First-principles data

## Cs3Sb2 in C2/c, no. 15
r2SCAN+rVV10 results
formation energy per atom: -0.60 eV/atom

## C4H8ClN5 in P-1, no. 2
r2SCAN+rVV10 results
formation energy per atom: -0.29 eV/atom

## Hg2P2Se6 in C2/c
r2SCAN+rVV10 results
formation energy per atom: -0.19 eV/atom

## NpCaKBr6 in P-31c, no. 163
r2SCAN+U results
formation energy per atom: -2.08 eV/atom

## AgPmFr2Br6 in Fm-3m, no. 225
r2SCAN+rVV10 results
formation energy per atom: -1.79 eV/atom

## AgCs3S2 in R-3c, no. 167
r2SCAN+rVV10 results
formation energy per atom: -1.06 eV/atom

## Mn2Ge in I4/mmm, no. 139
r2SCAN results
formation energy per atom: -0.16 eV/atom

## GdPd2In in Fm-3m
r2SCAN results
formation energy per atom: -0.81 eV/atom